Task: estimate the r2SCAN+rVV10 result for neutral V$_\text{Al}$ (next to 6 Al and 8 Ni) in PtNi$_{5}$Al$_{6}$ (Pmmm) (24-atom cell, μ$_{i}$ = μ$_{i}$(pure element)).
Answer: formation energy 2.94 eV

Q: What does DFT (PBEsol) give for a (101) film of Sc$_{5}$Cu$_{4}$Al (t$_{film}$ ≈ 13 Å, surface ∥ parent {510}_cubic, outermost Cu → Pd)?
A: The magnetic moment per atom is 0.02 μB per atom.

Q: What does r2SCAN meta-GGA give for Ga substituting for As in Y6MnAs2 (P31m) (1 in 6)?
A: The N(E) within ~0.4 eV of E$_{F}$ is 0.562 states/eV per atom, the DOS spin polarization near E$_{F}$ is 26.77 %, the total spin moment per cell is 3.413 μ_B and the highest spin magnetic moment among all atomic sites is 3.841 μ_B.

Q: What does HSEsol give for the Cs$_{2}$NiH$_{4}$ (100) surface (I4/mmm) (slab thickness = 12.2 Å)?
A: The calculated energy band gap is 2.65 eV.

Task: estimate the DFT (PBEsol) result for Ge$_\text{Sn}$ in hexagonal Ti$_{3}$Sn (1 of 6 replaced).
Answer: energy of substitution -0.32 eV

Q: What does DFT (PBEsol) give for As$_\text{Ge}$ in BaRh$_{3}$Ge$_{2}$ (Imma) (1 of 12 replaced)?
A: The N(E) within ~0.4 eV of E$_{F}$ is 0.378 states/eV per atom.

Task: estimate the r2SCAN+SOC result for Sn$_\text{Sb}$ in YScSb$_{2}$ (R$\bar{3}$m) (1 of 14 replaced) (remark: doubtful: it includes the strain energy of another functional's geometry).
Answer: energy of substitution 1.42 eV

Q: What does DFT-LDA give for Bi$_\text{P}$ in Ta$_{3}$AsP$_{2}$ (P$\bar{6}$m2) (1 of 8 replaced)?
A: The N(E) within ~0.4 eV of E$_{F}$ is 0.234 states/eV per atom.